Calculated properties

Compound  System  Method  Mean density of states in a window of roughly ±0.4 eV centred on EF [states/eV per atom]  E_strain [meV per atom]  Average in-plane stress (tensile positive) [GPa]
Ta₃AlC₂ MAX phase  -2% biaxial strain in the (0001) plane  PBE  0.158  17.39  -10.79